First-principles data

Ti6Mo2Al3Co (Cmmm) by optPBE-vdW (remark: doubtful: it includes the strain energy of another functional's geometry) → mixing enthalpy with respect to Cmmm Ti3MoAl2 and Cmmm Ti3MoCo2 11.78 meV/atom